Computed values

We ran PBEsol ΔSCF on r2SCAN geometries on the (Mo_{In}–C_{O}) defect complex in bixbyite indium(III) oxide (Ia-3) (charge +1, on the In site with 6 O at 2.13 to 2.23 Å, atom: Mo with 1 C at 1.78 Å and 5 O at 1.95 to 2.43 Å, part of the defect) (remark: such values missed their lab check, which had only other elements; less sure, as charge may have moved towards the hole) and found that its core-level Mo 3d binding-energy shift (relative to Mo on In's site at charge +3) is -2.51 eV.
When a Mo atom (bonded to 5 S at 2.36 to 2.39 Å; 2.4 Å from the defect's centre; 3.0 Å into the monolayer MoS2 from the other interface) at an S vacancy (charge 0; 1.5 Å into the monolayer MoS2 from the interface) in a stack of 1L MoS2 covered by amorphous HfO2 is calculated with HSE06 ΔSCF on HSE06+D3(BJ) geometries (remark: atoms' shifts narrowly missed their lab check; one small model of the interface), the core-level Mo 3d binding-energy shift (relative to the mean line inside the monolayer MoS2 without the defect) is -0.13 eV.
When the (V_{S}–Nb_{Mo}) defect complex in 2H-molybdenum disulphide (P63/mmc) (2H polytype, at the measured lattice, charge -1, atom: Mo with 5 S at 2.37 to 2.40 Å, 2.4 Å from the defect) is calculated with r2SCAN ΔSCF (remark: such values missed their lab check, which had only other elements), the core-level Mo 3d binding-energy shift (relative to the perfect crystal) is -0.69 eV, the initial-state part of the Mo 3d shift (relative to the perfect crystal) is -0.60 eV and the final-state (screening) part of the Mo 3d shift (relative to the perfect crystal) is -0.09 eV.